| Compound | Functional | Remark | Bond dissociation energy at 0 K [eV] |
|---|---|---|---|
| unimolecular decomposition of WH2Cl3(g) to WHCl3(g) and H(g) | ωB97M-V//ωB97X-D3(BJ) | not checked against measurements; a structure keeps a stray imaginary mode | 2.13 |
| unimolecular decomposition of TiCl2(NH2)(g) to TiCl(NH2)(g) and Cl(g) | B2GP-PLYP-D3(BJ)//ωB97X-D3(BJ) | not checked against measurements | 4.85 |